oxygen diffusion via O–Si⁴⁺–O around site 79 of amorphous SiO2 model A (Si–O–Si bond angles of 137° and 138°) | HSE06 (VASP, on a learned potential's structure) | energy change in the hop -0.113 eV | migration barrier 2.72 eV
Si diffusion step along Si⁰–Si²⁺–O in SiO2/Si(110) interface model D (entry 25, d(Si–Si) = 2.35 Å, ∠Si–O–Si = 134°) | HSE06 (CP2K, on relaxed structures) | energy change in the hop 0.952 eV | migration barrier 1.20 eV
B hopping along Si²⁺-O-Si⁴⁺ at a Si(001)/SiO2 interface, model A (across 21: Si-O-Si 148°) with charge +1 | HSE06 (VASP, on relaxed structures) | energy change in the hop 0.532 eV | migration barrier 1.84 eV